Crystal	Symmetry	Case	Theory	Remark	Result	measured
KPtH₃	P6₃/mmc, hexagonal	in the unit cell of KPdH₃	DFT-PBEsol	-	K0 35 GPa	-
Ti₃Sn	Pm3̄m, cubic	-	WC	-	density of states within about 0.2 eV of the Fermi energy 1.475 states/eV per atom; polycrystalline shear modulus in the Voigt-Reuss-Hill approximation 36.81 GPa; polycrystalline Young's modulus (Hill) 100.2 GPa; single-crystal elastic constant C11 130.7 GPa; single-crystal elastic constant C12 115.8 GPa; single-crystal elastic constant C44 90.14 GPa	-
Nb₄W₂CoAg	R3̄m, rhombohedral	-	DFT-PBEsol	-	density of states within about 0.2 eV of the Fermi energy 0.732 states/eV per atom; spin polarization P close to the Fermi level 16.54 %; largest on-site spin moment 1.053 Bohr magnetons	-
SbSe2	C2/m	+1% biaxial strain in the (001) plane	HSE06+D3	-	calculated VBM–CBM gap 1.27 eV	-
Mo₂RhCo	P4/mmm, tetragonal	-	DFT (LDA)	-	mean atomic volume 13.1 Å³/atom	-
Au₂CdGeS₃Te	Cm, monoclinic	-	DFT (r2SCAN)	-	mean atomic volume 24.9 Å³/atom	-
CdIrNiGa	F4̄3m, cubic	-	RPA@r2SCAN	doubtful: it includes the strain energy of another functional's geometry	ΔHf -0.13 eV atom⁻¹	-
CaPb₂Te₃	Immm, orthorhombic	under uniaxial strain of +1% in the [010] direction, other dimensions fixed	DFT-PBEsol	-	harmonic mean of the directional hole effective masses 0.150 m_e; strain energy Es 1.050 meV per atom; uniaxial stress (tension positive) 1.089 GPa	-
Co3N	P6322	spins ferromagnetic	LAK	doubtful: it includes the strain energy of another functional's geometry	ΔHf 0.30 eV atom⁻¹	-
CH₄N₂Te	P2₁2₁2, orthorhombic	-	r2SCAN+D3(BJ)	-	mean atomic volume 13.7 Å³/atom	-
SrPb₃V₂O₈	Amm2, orthorhombic	-	DFT (r2SCAN)	-	density of states within about 0.4 eV of the Fermi energy 0.241 states/eV per atom; spin polarization P close to the Fermi level 97.52 %; largest on-site spin moment 1.088 Bohr magnetons	-
half-Heusler LiInGe	F-43m	-	MACE-MPA-0 (machine-learned potential)	-	polycrystalline longitudinal elastic wave velocity vl 3.799 km s⁻¹; transverse acoustic velocity vT in polycrystalline form 2.084 km s⁻¹; ΘD (elastic) 248.7 K	-
Pb₃SSe₂	C2/c, monoclinic	-	DFT-PBEsol	-	ΔHf -0.54 eV atom⁻¹	-
chalcopyrite CdSnP₂	I4̄2d, tetragonal	[110], [001] shear strain component = +5.4%	B3LYP	-	calculated VBM–CBM gap 1.24 eV	unstrained CdSnP2 (chalcopyrite, I-42d): band gap = 1.17 eV (direct, lowest interband transition A)
MoPd₄	R3̄m, rhombohedral	-	DFT-PBEsol	-	single-crystal elastic constant C33 388.4 GPa; single-crystal elastic constant C44 67.97 GPa; Poisson's ratio from the Hill-averaged bulk and shear moduli 0.367; polycrystalline longitudinal elastic wave velocity vl 5.068 km s⁻¹; transverse acoustic velocity vT in polycrystalline form 2.322 km s⁻¹; ΘD (elastic) 318.5 K	-
TiNbCo2Cu	Ama2	-	DFT (LDA)	-	density of states within about 0.4 eV of the Fermi energy 0.856 states/eV per atom	-